DFT results

## La2ScAlO6 (P4/mcc, no. 124)
SevenNet-0 (machine-learned potential) results
maximum zone-centre phonon frequency ω_max of the modelled cell: 754.5 cm-1
energy per atom referenced to the I4/m atomic arrangement: 19.00 meV atom⁻¹